| formula | space group | functional | result |
|---|---|---|---|
| V2CrPt9 | P4/mmm | DFT-r2SCAN | states at the Fermi level per eV per atom of its element (V 3d) 1.30; states at the Fermi level per eV per atom of its element (Cr 3d) 0.86; states at the Fermi level per eV per atom of its element (Pt 5d) 0.76 |
| Ir₃MgZr₂ | #123 | DFT-r2SCAN | states at the Fermi level per eV per atom of its element (Zr 4d) 0.61; states at the Fermi level per eV per atom of its element (Ir 5d) 0.43 |
| Hf₃Si | #223 | DFT-r2SCAN | states at the Fermi level per eV per atom of its element (Hf 5d) 1.21; states at the Fermi level per eV per atom of its element (Si 3p) 0.26 |
| AgAmBaS₃ | #12 | r²SCAN+rVV10 | states at the Fermi level per eV per atom of its element (Ag 4d) 0.041; states at the Fermi level per eV per atom of its element (Ba 5d) 0.053; states at the Fermi level per eV per atom of its element (Am 6d) 0.033; states at the Fermi level per eV per atom of its element (Am 5f) 1.45; states at the Fermi level per eV per atom of its element (S 3p) 0.17 |
| Hf4C2BiSb | P-6m2 | DFT-r2SCAN | states at the Fermi level per eV per atom of its element (Hf 5d) 0.48; states at the Fermi level per eV per atom of its element (C 2p) 0.069; states at the Fermi level per eV per atom of its element (Bi 6s) 0.025; states at the Fermi level per eV per atom of its element (Bi 6p) 0.43; states at the Fermi level per eV per atom of its element (Sb 5s) 0.016; states at the Fermi level per eV per atom of its element (Sb 5p) 0.52 |
| Cu2Zn3Ga | C2/m | DFT-r2SCAN | states at the Fermi level per eV per atom of its element (Cu 3d) 0.058; states at the Fermi level per eV per atom of its element (Zn 3d) 0.006; states at the Fermi level per eV per atom of its element (Ga 4s) 0.042; states at the Fermi level per eV per atom of its element (Ga 4p) 0.33 |
| Ir₂La₆PdRu | #146 | DFT-r2SCAN | states at the Fermi level per eV per atom of its element (La 5d) 0.47; states at the Fermi level per eV per atom of its element (La 4f) 0.048; states at the Fermi level per eV per atom of its element (Ru 4d) 0.20; states at the Fermi level per eV per atom of its element (Ir 5d) 0.12; states at the Fermi level per eV per atom of its element (Pd 4d) 0.066 |
| Ir2TaAl | P4/mmm | DFT-r2SCAN | states at the Fermi level per eV per atom of its element (Ir 5d) 0.27; states at the Fermi level per eV per atom of its element (Ta 5d) 0.75; states at the Fermi level per eV per atom of its element (Al 3p) 0.098 |
| C₂MoNp | #62 | DFT-r2SCAN | states at the Fermi level per eV per atom of its element (Np 6d) 0.12; states at the Fermi level per eV per atom of its element (Np 5f) 1.01; states at the Fermi level per eV per atom of its element (Mo 4d) 0.41; states at the Fermi level per eV per atom of its element (C 2p) 0.12 |
| CaCr₆Ge₆ | #38 | DFT-r2SCAN | states at the Fermi level per eV per atom of its element (Ca 3d) 0.13; states at the Fermi level per eV per atom of its element (Cr 3d) 0.37; states at the Fermi level per eV per atom of its element (Ge 4s) 0.020; states at the Fermi level per eV per atom of its element (Ge 4p) 0.14 |
| Ti6BN3 | P21/m | DFT-r2SCAN | states at the Fermi level per eV per atom of its element (Ti 3d) 0.72; states at the Fermi level per eV per atom of its element (B 2p) 0.21; states at the Fermi level per eV per atom of its element (N 2p) 0.075 |
| Ir₂La₆NiPt | #146 | DFT-r2SCAN | states at the Fermi level per eV per atom of its element (La 5d) 0.74; states at the Fermi level per eV per atom of its element (La 4f) 0.078; states at the Fermi level per eV per atom of its element (Ni 3d) 0.24; states at the Fermi level per eV per atom of its element (Ir 5d) 0.16; states at the Fermi level per eV per atom of its element (Pt 5d) 0.10 |
| Ge₂Hf₂Zn | #12 | DFT-r2SCAN | states at the Fermi level per eV per atom of its element (Hf 5d) 0.42; states at the Fermi level per eV per atom of its element (Zn 3d) 0.008; states at the Fermi level per eV per atom of its element (Ge 4s) 0.012; states at the Fermi level per eV per atom of its element (Ge 4p) 0.055 |
| Cu₄F₁₂Li₃ | #204 | DFT-r2SCAN | states at the Fermi level per eV per atom of its element (Cu 3d) 0.93; states at the Fermi level per eV per atom of its element (F 2p) 0.081 |
| In₃Ni₁₂Sb | #123 | DFT-r2SCAN | states at the Fermi level per eV per atom of its element (Ni 3d) 0.75; states at the Fermi level per eV per atom of its element (In 5s) 0.093; states at the Fermi level per eV per atom of its element (In 5p) 0.13; states at the Fermi level per eV per atom of its element (Sb 5s) 0.022; states at the Fermi level per eV per atom of its element (Sb 5p) 0.15 |
| ZrNiSb | P-6m2 | DFT-r2SCAN | states at the Fermi level per eV per atom of its element (Zr 4d) 1.35; states at the Fermi level per eV per atom of its element (Ni 3d) 0.62; states at the Fermi level per eV per atom of its element (Sb 5s) 0.011; states at the Fermi level per eV per atom of its element (Sb 5p) 0.099 |
| CuMnS₄Zn₂ | #121 | DFT-r2SCAN | states at the Fermi level per eV per atom of its element (Cu 3d) 0.75; states at the Fermi level per eV per atom of its element (Zn 3d) 0.016; states at the Fermi level per eV per atom of its element (Mn 3d) 0.38; states at the Fermi level per eV per atom of its element (S 3p) 0.40 |
| Ge₂MgRhSr | #119 | DFT-r2SCAN | states at the Fermi level per eV per atom of its element (Sr 4d) 0.54; states at the Fermi level per eV per atom of its element (Rh 4d) 1.17; states at the Fermi level per eV per atom of its element (Ge 4s) 0.048; states at the Fermi level per eV per atom of its element (Ge 4p) 0.61 |
| Co₂Pt₃Ti₄ | #164 | DFT-r2SCAN | states at the Fermi level per eV per atom of its element (Ti 3d) 0.67; states at the Fermi level per eV per atom of its element (Co 3d) 0.12; states at the Fermi level per eV per atom of its element (Pt 5d) 0.23 |
| B₃Ge₂Mn₈ | #59 | DFT-r2SCAN | states at the Fermi level per eV per atom of its element (Mn 3d) 0.39; states at the Fermi level per eV per atom of its element (Ge 4s) 0.018; states at the Fermi level per eV per atom of its element (Ge 4p) 0.16; states at the Fermi level per eV per atom of its element (B 2p) 0.083 |
| AuCaLaNi | #38 | DFT-r2SCAN | states at the Fermi level per eV per atom of its element (Ca 3d) 0.45; states at the Fermi level per eV per atom of its element (La 5d) 1.13; states at the Fermi level per eV per atom of its element (La 4f) 0.11; states at the Fermi level per eV per atom of its element (Ni 3d) 0.35; states at the Fermi level per eV per atom of its element (Au 5d) 0.054 |
| Sc₆TcTl₂ | #189 | DFT-r2SCAN | states at the Fermi level per eV per atom of its element (Sc 3d) 0.91; states at the Fermi level per eV per atom of its element (Tc 4d) 0.35; states at the Fermi level per eV per atom of its element (Tl 6s) 0.014; states at the Fermi level per eV per atom of its element (Tl 6p) 0.38 |
| PS₅Y₅ | #12 | DFT-r2SCAN | states at the Fermi level per eV per atom of its element (Y 4d) 0.49; states at the Fermi level per eV per atom of its element (P 3p) 0.060; states at the Fermi level per eV per atom of its element (S 3p) 0.048 |
| CoPtCuGa | F-43m | DFT-r2SCAN | states at the Fermi level per eV per atom of its element (Co 3d) 0.42; states at the Fermi level per eV per atom of its element (Pt 5d) 0.20; states at the Fermi level per eV per atom of its element (Cu 3d) 0.15; states at the Fermi level per eV per atom of its element (Ga 4s) 0.042; states at the Fermi level per eV per atom of its element (Ga 4p) 0.27 |
| CoGa₂ | #63 | DFT-r2SCAN | states at the Fermi level per eV per atom of its element (Co 3d) 0.53; states at the Fermi level per eV per atom of its element (Ga 4s) 0.021; states at the Fermi level per eV per atom of its element (Ga 4p) 0.11 |
| CoLaP | #194 | DFT-r2SCAN | states at the Fermi level per eV per atom of its element (La 5d) 0.49; states at the Fermi level per eV per atom of its element (La 4f) 0.069; states at the Fermi level per eV per atom of its element (Co 3d) 0.98; states at the Fermi level per eV per atom of its element (P 3p) 0.25 |
| MnNi₉Si₂ | #123 | DFT-r2SCAN | states at the Fermi level per eV per atom of its element (Mn 3d) 0.22; states at the Fermi level per eV per atom of its element (Ni 3d) 0.71; states at the Fermi level per eV per atom of its element (Si 3p) 0.20 |
| Hf₃N | #182 | DFT-r2SCAN | states at the Fermi level per eV per atom of its element (Hf 5d) 0.29; states at the Fermi level per eV per atom of its element (N 2p) 0.026 |
| In₃N₃Y₂Zr₄ | #15 | DFT-r2SCAN | states at the Fermi level per eV per atom of its element (Y 4d) 0.38; states at the Fermi level per eV per atom of its element (Zr 4d) 0.47; states at the Fermi level per eV per atom of its element (In 5s) 0.034; states at the Fermi level per eV per atom of its element (In 5p) 0.17; states at the Fermi level per eV per atom of its element (N 2p) 0.050 |
| P₃Ru₄Y | #123 | DFT-r2SCAN | states at the Fermi level per eV per atom of its element (Y 4d) 0.25; states at the Fermi level per eV per atom of its element (Ru 4d) 0.78; states at the Fermi level per eV per atom of its element (P 3p) 0.11 |
| B₄Co₄Gd | #137 | DFT-r2SCAN | states at the Fermi level per eV per atom of its element (Gd 5d) 0.29; states at the Fermi level per eV per atom of its element (Gd 4f) 0.010; states at the Fermi level per eV per atom of its element (Co 3d) 0.39; states at the Fermi level per eV per atom of its element (B 2p) 0.14 |
| Bi₃Hf₄Te | #59 | r²SCAN+rVV10 | states at the Fermi level per eV per atom of its element (Hf 5d) 0.48; states at the Fermi level per eV per atom of its element (Bi 6s) 0.027; states at the Fermi level per eV per atom of its element (Bi 6p) 0.33; states at the Fermi level per eV per atom of its element (Te 5s) 0.016; states at the Fermi level per eV per atom of its element (Te 5p) 0.15 |